At the r2SCAN+rVV10 level, planar-constrained hexagonal h-AlN with 25% of the cations replaced by Zn and 12.5% by V (σ = 0, single SQS configuration, Al30Zn12V6N48) shows a volume per cation site of 20.45 Å³ and a c/a ratio of 1.301.

According to r2SCAN+rVV10, polar o-Hf0.5Zr0.5O2 co-doped on the cation sublattice with In (12.5%) and Ta (12.5%) (unstressed, one Hf12Zr12In4Ta4O64 SQS, uniform polarization inversion, polar → tetragonal → reversed polar) has a volume per cation site (at the transition state) of 33.65 Å³ and a calculated band gap (at the transition state) of 4.26 eV.

At the r2SCAN+rVV10 level, zincblende Al0.67Sc0.33N with 18.8% Ge and 6.25% charge-compensating vacancies on the cation sublattice (σ = 0, single SQS configuration, Al20Sc16Ge9N48) shows a volume per cation site of 23.54 Å³.

According to r2SCAN+rVV10, Ga0.75Sc0.25N in the NaCl (B1) structure containing 4.17% lutetium on the metal sites (σ = 0, single SQS configuration, Ga34Sc12Lu2N48) has a volume per cation site of 20.10 Å³.

According to r2SCAN+rVV10, Pca2₁ HfO2 with 3.12% Ba on cation sites, compensated by vacancies on 1.56% of O sites (in-plane lattice fixed to the polar phase's (111) plane at +3% biaxial strain, most stable orientation of this phase, one Hf31BaO63 special quasirandom structure) has a volume per cation site of 34.60 Å³ and a mean in-plane stress (positive if tensile) of 8.5 GPa.

According to r2SCAN+rVV10, La,Y-codoped polar orthorhombic (Pca2_1) Hf0.5Zr0.5O2 with La on 3.12% and Y on 3.12% of the cation sites and compensating vacancies on 1.56% of the O sites (σ = 0, single SQS configuration, Hf15Zr15LaYO63) has a volume per cation site of 33.94 Å³ and a mean polar displacement of the anions from their fluorite sites of 0.279 Å.

At the r2SCAN+rVV10 level, layered hexagonal (held flat) Al0.75Sc0.25N with Si on 6.25% of the cation sites and compensating vacancies on 2.08% of the cation sites (stress-free, one quasi-random Al32Sc12Si3N48 cell) shows a volume per cation site of 21.06 Å³ and a c/a ratio of 1.259.

At the r2SCAN+rVV10 level, wurtzite GaN doped with 8.33% Sc on the cation sites (stress-free, one Ga44Sc4N48 SQS, homogeneous ferroelectric reversal along the path through the layered-hexagonal nonpolar reference) shows a volume per cation site (at the transition state) of 22.47 Å³, a c/a ratio (at the transition state) of 1.394 and a calculated band gap (at the transition state) of 1.97 eV.

According to r2SCAN+rVV10, wurtzite AlN with Zn on 25% of the cation sites and Zr on 25% of the cation sites (stress-free, one quasi-random Al24Zn12Zr12N48 cell) has a volume per cation site of 23.70 Å³, a c/a ratio of 1.540 and a mean internal parameter u of 0.3939.

According to r2SCAN+rVV10, Al,Gd-codoped polar orthorhombic (Pca2_1) HfO2 with Al on 3.12% and Gd on 3.12% of the cation sites and compensating vacancies on 1.56% of the O sites (unstressed, one Hf30AlGdO63 SQS, uniform polarization inversion, polar → tetragonal → reversed polar) (remark: the tetragonal structure is distorted; 4f levels left out) has a volume per cation site (at the transition state) of 33.58 Å³ and a calculated band gap (at the transition state) of 4.75 eV.

At the r2SCAN+rVV10 level, Pca2₁ ZrO2 with 6.25% Al on cation sites, compensated by vacancies on 1.56% of O sites (no applied stress, one quasirandom Zr30Al2O63 supercell, lowest-energy route found for polarity inversion of 32 f.u., path unconstrained) shows a volume per cation site (at the transition state) of 33.74 Å³ and a calculated band gap (at the transition state) of 3.98 eV.

At the r2SCAN+rVV10 level, polar orthorhombic (Pca21) Hf0.5Zr0.5O2 with Gd on 3.12% of the cation sites and F on 1.56% of the anion sites (stress-free, one quasi-random Zr16Hf15GdO63F cell) shows a volume per cation site of 33.76 Å³ and a mean polar displacement of the anions from their fluorite sites of 0.286 Å.

According to r2SCAN+rVV10, t-phase HfO2 (P42/nmc) with 6.25% Sc (cation-site basis) and 1.56% compensating O vacancies (O-site basis) (in-plane lattice fixed to the polar phase's (001) plane at 0% biaxial strain, most stable orientation of this phase, one Hf30Sc2O63 special quasirandom structure) (remark: the tetragonal cell is distorted, and is tetragonal only on average) has a volume per cation site of 33.24 Å³ and a mean in-plane stress (positive if tensile) of 0.6 GPa.

According to r2SCAN+rVV10, wurtzite AlN doped with 16.7% Gd on the cation sites ((0001) film, -1% biaxial strain, one Al40Gd8N48 SQS) has a volume per cation site of 22.74 Å³, a c/a ratio of 1.610, a mean internal parameter u of 0.3818 and a mean in-plane stress (positive if tensile) of -3.7 GPa.

According to r2SCAN+rVV10, tetragonal (P42/nmc) Hf0.5Zr0.5O2 with Y on 6.25% of the cation sites, Gd on 6.25% of the cation sites and compensating vacancies on 3.12% of the O sites (stress-free, one quasi-random Hf14Zr14Y2Gd2O62 cell) (remark: the tetragonal cell is distorted, and is tetragonal only on average; nearer to cubic than to tetragonal) has a volume per cation site of 33.71 Å³.

At the r2SCAN+rVV10 level, layered hexagonal (held flat) GaN with Gd on 16.7% of the cation sites (clamped to the wurtzite phase's (0001) plane at +1% biaxial strain, one quasi-random Ga40Gd8N48 cell) shows a volume per cation site of 24.28 Å³, a c/a ratio of 1.528 and a mean in-plane stress (positive if tensile) of -10.6 GPa.